Computed values

With BEEF-vdW, we obtain for the (100) surface of Na4LiI5 (Immm) (8.9 Å film) an electron affinity of 2.88 eV. With PBEsol, we obtain for the CdHg3ZnTe5(100) surface (No. 44) (6.8 Å film) an electron affinity of 4.06 eV. With EV93, we obtain for the (001) surface of LiYS2 (I41/amd) (11.0 Å film) an electron affinity of 2.42 eV. With HSE06, we obtain for the CdInAsS(11-20) surface (No. 160) (10.6 Å film) an electron affinity of 3.99 eV. Calculations on a neutral vacant selenium site (Va_Se) (site 2 of 3) in a sheet of HfSnSSe3 (24-atom cell) with HSE06 yield an electron affinity of 4.81 eV. Calculations on the Cs2MgBr4(100) surface (No. 139) (5.4 Å film) with LDA yield an electron affinity of 2.12 eV. With HLE17, we obtain for the (001) surface of HfS2 (Fd-3m) (7.7 Å film) an electron affinity of 6.07 eV. Calculations on the BaCa4Te5(110) surface (No. 12) (8.6 Å film) with HSE06 yield an electron affinity of 2.72 eV. Calculations on the BaCa2Br6(11-20) surface (No. 162) (11.0 Å film) with WC yield an electron affinity of 2.59 eV. With r2SCAN+D3(BJ), we obtain for an ultrathin sheet of MgI2 (No. 166) (3 layers) an electron affinity of 2.55 eV. Calculations on the RhNbO4(001) surface (No. 13) (10.2 Å film) with vdW-DF-cx yield an electron affinity of 5.57 eV. Calculations on the BaAg2SiS2Te2(100) surface (No. 5) (14.2 Å film) with HSE12s (remark: doubtful: the cells may differ in a second way, such as a distortion that only some of them made, so their differences needn't come from the stated change) yield an electron affinity of 3.70 eV. With r²SCAN, we obtain for a sheet of TiMo2S5Se (Cm) (2 layers) (remark: doubtful) an electron affinity of 5.96 eV. Calculations on the InAl3P3As(010) surface (No. 8) (9.9 Å film) with HSE06 yield an electron affinity of 4.29 eV. With r²SCAN, we obtain for a sheet of ZrTiSe4 (C2/m) (1 layer) an electron affinity of 5.44 eV. Calculations on the InAl5As6(100) surface (No. 5) (12.2 Å film) with PBEsol yield an electron affinity of 4.35 eV. With r²SCAN, we obtain for the (0001) surface of ilmenite-type ZnSnO3 (R-3) (14.0 Å film) an electron affinity of 4.53 eV. Calculations on the Ag2CdSiTe4(100) surface (No. 121) (6.3 Å film) with r²SCAN yield an electron affinity of 3.56 eV. With mBEEF, we obtain for the Ga3AlBAs5(010) surface (No. 8) (5.8 Å film) an electron affinity of 5.07 eV. Calculations on an ultrathin sheet of Li2PdI6 (No. 162) (1 layer) with r2SCAN+D3(BJ) yield an electron affinity of 5.47 eV. Calculations on the AlB3P2As2(11-20) surface (No. 156) (8.4 Å film) with r²SCAN yield an electron affinity of 4.48 eV. With TASK, we obtain for the Pb2SSe(110) surface (No. 141) (6.4 Å film) an electron affinity of 3.66 eV. Calculations on an ultrathin sheet of BaPb2C2O6F2 (No. 166) (1 layer) with HSE12s yield an electron affinity of 1.08 eV. With PBEsol, we obtain for the Cs2AgCl7(010) surface (No. 139) (11.3 Å film) an electron affinity of 6.01 eV.